1. pyrite-type tin(IV) oxide, +1.5% shear strain between [110] and [001]: rigid-ion Morse (force field) E(ε) − E(0) 0.951 meV atom⁻¹, shear stress τ 1.826 GPa
2. CCu2Ti2 (R-3m, rhombohedral), on the lattice of Ti2Au2C: HSE12s+SOC calculated energy gap 0.00 eV
3. BiLaO2S (P3m1, trigonal): r2SCAN lowest Γ-point phonon frequency excluding acoustic modes (imaginary reported as negative) 71.45 cm-1
4. Se2SnTe2Zr (C2/m, monoclinic): LDA (remark: doubtful: it includes the strain energy of another functional's geometry) formation energy from the elements -0.63 eV/atom
5. Ba2Mn2O8Sr (R-3m, rhombohedral): MGGAC maximum site-projected spin moment 1.714 μB
6. BIn3N2P2 (P-4m2, tetragonal): rev-vdW-DF2 lowest Γ-point phonon frequency excluding acoustic modes (imaginary reported as negative) 74.58 cm-1
7. PdPt3V2 (Pmm2, orthorhombic): HSE12 calculated energy gap 0.00 eV
8. CaMg2La (Fm-3m): r2SCAN formation energy from the elements -0.12 eV/atom